DFT results

| crystal | space group | system | method | remark | result |
|---|---|---|---|---|---|
| indium gallium aluminum arsenide (In$_{3}$GaAl$_{2}$As$_{6}$) | P$\bar{4}$m2 | on the lattice of In3GaAl2Sb6 | r2SCAN | - | mean NN distance 2.720 Å; average of the 4 shortest interatomic distances from the As site 2.754 Å |
| ZrO2 | P42/nmc | - | r2SCAN | doubtful: two programs disagree under PBEsol | mean NN distance 2.077 Å |
| Cd$_{5}$STe$_{4}$ | I$\bar{4}$ | +2.25% shear strain between [001] and [110] | HSE06 | - | mean NN distance 2.701 Å; minimum first-shell coordination distance d$_{min}$ of Te 2.822 Å; d$_{max}$ from Te to its first coordination shell 2.858 Å |
| Ti4C5 | I4/m | on the lattice of Ti4O5 | r2SCAN | - | mean NN distance 2.037 Å; mean first-shell distance ⟨R⟩ for the C site 2.075 Å |
| YTaN2 | P63/mmc | on the lattice of ScTaN2 | r2SCAN | - | mean NN distance 2.183 Å; average of the 6 shortest interatomic distances from the Y site 2.256 Å |
| Cd$_{3}$BeS$_{2}$Se$_{2}$ | R3m | on the lattice of BeZn3S2Se2 | r2SCAN | - | mean NN distance 2.268 Å; average of the 4 shortest interatomic distances from the Cd site 2.405 Å |
| arsenic trisulfide | C2/m | on the lattice of As2Se3 | r2SCAN+D3(BJ) | - | mean NN distance 2.310 Å; mean first-shell distance ⟨R⟩ for the S site 2.488 Å |
| Ag4CuGaAs | P4/mmm | on the lattice of Pd4CuGaAs | r2SCAN | - | mean NN distance 2.580 Å; average of the 11 shortest interatomic distances from the Ag site 2.737 Å |
| antiperovskite tetracobalt nitride | - | +2.4% biaxial strain in the (001) plane, other dimensions held | r2SCAN | - | mean NN distance 2.030 Å; minimum first-shell coordination distance d$_{min}$ of Co 1.852 Å; d$_{max}$ from Co to its first coordination shell 2.682 Å |
| Y$_{2}$CN$_{2}$O$_{2}$ | P$\bar{3}$m1 | +3% biaxial strain in the (0001) plane, other dimensions held | r2SCAN | - | mean NN distance 1.832 Å; minimum first-shell coordination distance d$_{min}$ of C 1.234 Å; d$_{max}$ from C to its first coordination shell 1.234 Å |
| TlAlPAs | P3m1 | on the lattice of InAlPAs | r2SCAN | - | mean NN distance 2.446 Å; average of the 4 shortest interatomic distances from the Tl site 2.585 Å |
| barium copper oxide (Ba$_{2}$CuO$_{3}$) | Immm | +1% uniaxial strain along [001], other dimensions held | r2SCAN | - | mean NN distance 2.203 Å; minimum first-shell coordination distance d$_{min}$ of Cu 1.923 Å; d$_{max}$ from Cu to its first coordination shell 2.058 Å |
| Tl$_{3}$AgP$_{2}$Se$_{2}$ | P$\bar{4}$m2 | on the lattice of AgIn3P2Se2 | r2SCAN | - | mean NN distance 2.575 Å; average of the 4 shortest interatomic distances from the Tl site 2.600 Å |
| AlBN$_{2}$ | P$\bar{4}$m2 | +2% biaxial strain in the (001) plane, other dimensions held | r2SCAN | - | mean NN distance 1.737 Å; minimum first-shell coordination distance d$_{min}$ of N 1.668 Å; d$_{max}$ from N to its first coordination shell 1.855 Å |
| delafossite PdCoO2 | R-3m | +2.4% shear strain between [11-20] and [1-100] | r2SCAN | - | mean NN distance 1.914 Å; minimum first-shell coordination distance d$_{min}$ of O 1.886 Å; d$_{max}$ from O to its first coordination shell 1.999 Å |
| Sr4SeS2Te | Pmmm | on the lattice of Ba4SeS2Te | HSE06 | - | mean NN distance 3.270 Å; average of the 6 shortest interatomic distances from the Sr site 3.323 Å |
| half-Heusler PtHfGe | - | +3.6% uniaxial strain along [001], other dimensions held | r2SCAN | - | mean NN distance 2.690 Å; minimum first-shell coordination distance d$_{min}$ of Pt 2.690 Å; d$_{max}$ from Pt to its first coordination shell 2.690 Å |
| LuBrI2 | P21/m | on the lattice of LaBrI2 | r2SCAN | - | mean NN distance 3.085 Å; average of the 9 shortest interatomic distances from the Lu site 3.271 Å |
| indium gallium phosphide (InGa$_{2}$P$_{3}$) | Cmc2$_{1}$ | +2.4% biaxial strain in the (100) plane, other dimensions held | r2SCAN | - | mean NN distance 2.429 Å; minimum first-shell coordination distance d$_{min}$ of P 2.397 Å; d$_{max}$ from P to its first coordination shell 2.602 Å |
| lanthanum(III) selenide | C2/m | on the lattice of Y2Se3 | r2SCAN | - | mean NN distance 2.884 Å; average of the 6 shortest interatomic distances from the La site 2.912 Å |
| lanthanum lutetium vanadium oxide (LaLuV$_{2}$O$_{8}$) | I$\bar{4}$m2 | +1% biaxial strain in the (001) plane, other dimensions held | r2SCAN | - | mean NN distance 1.827 Å; minimum first-shell coordination distance d$_{min}$ of La 2.426 Å; d$_{max}$ from La to its first coordination shell 2.539 Å |
| La3Y3InGa2Ge3 | C2 | +3% biaxial strain in the (001) plane, other dimensions held | r2SCAN | - | mean NN distance 2.931 Å; minimum first-shell coordination distance d$_{min}$ of Ge 2.696 Å; d$_{max}$ from Ge to its first coordination shell 2.845 Å |
| trimanganese silicide | Pm$\bar{3}$n | on the lattice of Mo3Si | PBEsol | - | mean NN distance 2.503 Å; average of the 14 shortest interatomic distances from the Mn site 2.825 Å |
| V-Ru-Pt-Au compound VRuPtAu | Pmmm | +3% biaxial strain in the (100) plane, other dimensions held | r2SCAN | doubtful | mean NN distance 2.758 Å; minimum first-shell coordination distance d$_{min}$ of V 2.758 Å; d$_{max}$ from V to its first coordination shell 2.883 Å |